Calculated properties

* C5OsSe5 (space group C2/c, monoclinic): r2SCAN+rVV10 conduction-band effective mass 1.85 m_e
* SrCuInS3 (space group Cmcm, orthorhombic): AK13 conduction-band effective mass 0.51 m_e